| formula | case | theory | remark | anisotropic component (A∥ − A$_{iso}$)/2 of the ⁹¹Zr hyperfine tensor [MHz] |
|---|---|---|---|---|
| monoclinic ZrO$_{2}$ | defect pair of Ta incorporated on the Zr sublattice and an O vacancy, charge 0, spin 1/2, on the O site with 4 Zr at a mean 2.21 Å, about C1 symmetry, nucleus: Zr with 7 O at 2.05 to 2.27 Å, 3.42 Å from the atom with the most spin | r2SCAN on HSE06 geometries | hardly checked against measurements for such a metal; the isotropic part lacks core polarization; in a test radical the isotropic part was over 25% off the all-electron value | 0.39 |